crystal, functional, remark, diffusion barrier of the Si_AlV_Al pair along [11̄0] [eV], diffusion barrier of the Si_AlV_Al pair along [114̄] [eV], activation energy for migration of the Si interstitial or interstitialcy along [11̄0] [eV], activation energy for migration of the Si interstitial or interstitialcy along [114̄] [eV]
Si diffusion along the Σ9 (221)[1-10] symmetric tilt grain boundary in fcc Al, RPBE, the same calculation in r2SCAN missed its lab check, 0.31, 0.56, 0.43, 0.76